Computed values

When Li9Bi2Sb in Immm is calculated with SevenNet-l3i5+D3(BJ) (machine-learned potential), the shear sound speed (polycrystalline) is 1.925 km s⁻¹ and the elastic Debye temperature θ_D is 247.9 K.
When Ba6SiGeO10 in I-42m is calculated with SevenNet-l3i5 (machine-learned potential), the shear sound speed (polycrystalline) is 2.448 km s⁻¹ and the elastic Debye temperature θ_D is 311.8 K.
When Ni3PtAs8 in R-3 is calculated with PET-OMat-S (machine-learned potential), the shear sound speed (polycrystalline) is 2.587 km s⁻¹ and the elastic Debye temperature θ_D is 336.1 K.
When Mg2SnSiO6 in R3 is calculated with MACE-MPA-0 (machine-learned potential), the shear sound speed (polycrystalline) is 4.256 km s⁻¹ and the elastic Debye temperature θ_D is 647.0 K.